First-principles data

cubic zinc aluminate (111) on trigonal germanium dioxide (10-10) was studied in r²SCAN+rVV10, where its minimum interfacial distance equals 1.80 angstrom.